compound  system  functional  remark  oxygen-17 quadrupolar coupling C_Q [MHz]
a-InGaZnO4 at a low density of 5.24 g/cm³  O atom (bonded to 3 Ga; 3.61 Å from the defect) at interstitial H (charge -1; as a hydroxyl; nearest metals In at 2.6 Å, In at 2.6 Å, Ga at 2.7 Å, Ga at 2.8 Å and In at 2.8 Å)  HSE06 on r²SCAN geometries  such values missed their lab check; a learned potential made the glass; metals trap two of the electrons, and in HSE06 such forms are almost never as stable as charge +1  4.73